DFT results

Formula & System & Method & Remark & Result \\
\hline
amorphous SiO$_{2}$ with 4.1 OH/nm² & reaction O-H* + HfCl4 → O-HfCl3* + HCl at a full inhibitor layer of dichlorodimethylsilane (bound by SiMe2Cl2 + H* → SiC2H6Cl* + HCl; 2.8 per nm²), less one molecule per cell,, 1.45 nm² cell, gas at 10 Pa & transition-state theory on HSE06-D3(BJ)//r2SCAN+rVV10 & not checked against measurements; one patch of a glass that a learned potential made; the slab has a lower form; with estimated vibrations & Arrhenius activation energy of the surface reaction starting from the adsorbed state at 250 °C 0.77 eV; log10 of the surface reaction rate constant relative to the adsorbed state, k in s⁻¹, T = 250 °C 5.7; log10(k$_{rev}$/s⁻¹) at 250 °C 11.6; log10 of the reactive sticking probability at 250 °C -2.0 \\
amorphous Si3N4 with 4.3 NH2 and 4.3 NH per nm² & reaction [CH3O3S]* + Mo(CO)6 → [CH3O3S]Mo(CO)5* + CO at a full inhibitor layer of methanesulfonic acid (bound by MeSO3H + NH2* → CH3SO3* + NH3; 3.4 per nm²), 1.16 nm² cell, gas at 10 Pa & transition-state theory on rev-vdW-DF2//r2SCAN+rVV10 & not checked against measurements; its edge-sharing tetrahedra may be unusually reactive; one patch of a glass that a learned potential made; the slab has a lower form; with estimated vibrations & Arrhenius activation energy of the surface reaction starting from the adsorbed state at 250 °C 1.34 eV; log10 of the surface reaction rate constant relative to the adsorbed state, k in s⁻¹, T = 250 °C 0.0; log10(k$_{rev}$/s⁻¹) at 250 °C 10.4; log10 of the reactive sticking probability at 250 °C -12.5 \\
Ru(0001) (clean surface) & reaction AlEt3 → AlEt2* + Et* (AlEt3 = triethylaluminium) at a full inhibitor layer of (dimethylamino)trimethylsilane (bound by SiMe3(NMe2) → SiC5H14N* + ½ H2; 1.9 per nm²), 1.57 nm² cell, gas at 10 Pa & transition-state theory on optB88-vdW//r2SCAN+rVV10 & not checked against measurements; from a constrained structure, not a true saddle; the inhibitors move aside, over an unknown barrier; the top may be a constrained point on the way into the layer; with estimated vibrations & Arrhenius activation energy of the surface reaction starting from the adsorbed state at 250 °C 1.03 eV; log10 of the surface reaction rate constant relative to the adsorbed state, k in s⁻¹, T = 250 °C 4.6; log10(k$_{rev}$/s⁻¹) at 250 °C 2.7; lg(r$_{f}$ / s⁻¹) per site, reverse reaction excluded, T = 250 °C -1.0 \\